Computed values

Formula & Space group & System & Theory & Remark & Result \\
\hline
TiHf2NbO8 & P1 & neutral O vacancy (site 3 of 4), 36-atom cell, from the pure elements & MACE-MPA-0 (machine-learned potential) & - & formation energy 6.0 eV \\
trigonal CsLiTeCl$_{6}$ & P312, no. 149 & - & DFT (r2SCAN) & - & lattice constant a 6.654 Å; lattice constant c 7.885 Å; density 2.637 g/cm³; mean distance to the nearest neighbour 2.665 Å; shortest distance between two atoms 2.560 Å \\
NaCl-type SnSe & - & point defect Cu$_{Sn}$, 1 in every 16 substituted & DFT (r2SCAN) & doubtful: the cells may differ in a second way, such as a distortion that only some of them made, so their differences needn't come from the stated change & lattice constant a 6.019 Å; mean distance from the doped site to its 6 nearest neighbours 2.920 Å; change in volume per atom 0.892 % \\
monoclinic Ga$_{2}$Ge$_{2}$O$_{7}$ & P2$_{1}$/c, no. 14 & - & r2SCAN+D3(BJ)-ATM & - & formation energy -1.9 eV/atom \\
HfZr2SiC4 & P3m1 & (11-20) surface, 8.6 Å film & DFT-PBEsol & - & calculated smallest direct gap 0.735 eV \\
trigonal Hf$_{5}$TaC$_{4}$N$_{2}$ & P$\bar{3}$m1, no. 164 & - & r2SCAN-L & - & density of states within about 0.4 eV of the Fermi level 0.188 states/eV per atom \\
rhombohedral ordered Hf$_{3}$Nb$_{3}$Sn$_{1.5}$Si$_{0.5}$ & R$\bar{3}$, no. 148 & - & MACE-MPA-0 (machine-learned potential) & - & shear modulus (Hill average) 62.49 GPa; Young's modulus (Hill average) 159.4 GPa; elastic constant C11 194.4 GPa; elastic constant C12 67.94 GPa; elastic constant C13 85.86 GPa; elastic constant C33 197.1 GPa \\
rhombohedral Cr$_{2}$Ti$_{3}$Hf$_{2}$N$_{7}$ & R3m, no. 160 & - & DFT (r2SCAN) & doubtful: it includes the strain energy of another functional's geometry & formation energy -1.6 eV/atom \\
TaW2Mo & Fm-3m & neutral Ta vacancy, 32-atom cell & BEEF-vdW & - & density of states within about 0.4 eV of the Fermi level 0.595 states/eV per atom \\
monoclinic Zr$_{2}$CoNi(010) & P2$_{1}$/m, no. 11 & t$_{film}$ = 8.0 Å & HSE12 & doubtful: it includes the strain energy of another functional's geometry & surface energy 2.0 J/m2 \\
DyS & Fm-3m & (110) surface, 3.9 Å film & DFT-PBEsol & not the ground state & surface energy 1.1 J/m2 \\
tetragonal Pt$_{4}$Cu$_{5}$(001) & I4/mmm, no. 139 & t$_{film}$ = 7.6 Å & DFT (r2SCAN) & - & surface energy 2.0 J/m2 \\